Simulation summary

HSE06 run on (001)-oriented I2Pb3S2 surface (space group C2/m), 16.2 Å thick film finished: average nearest-neighbour interatomic distance = 2.892 Å, film thickness t from the outermost nuclear positions = 14.38 Å, smallest interatomic separation = 2.678 Å
HSE06 run on Au2I4RbTl (space group I222) finished: lattice constant a = 8.498 Å, cell length b = 8.931 Å, unit-cell edge length c = 9.190 Å, ρ = 5.673 g/cm3, average nearest-neighbour interatomic distance = 2.844 Å, smallest interatomic separation = 2.579 Å
HSE06 run on Ca2CuGa4Ni3 (space group P-4m2), V_Ni (q = 0) (4-fold site), supercell of 30 atoms finished: near-Fermi-level density of states (DOS, window half-width ≈ 0.4 eV) = 0.414 states/eV per atom
SCAN run on AsGa5InSb5 (space group P3m1), V_Sb (q = 0) (site 5 of 5), supercell of 36 atoms (remark: doubtful: the moment doesn't fit the electron count, so bands are partly filled on this k-mesh) finished: calculated electronic gap between occupied and empty levels = 0.000 eV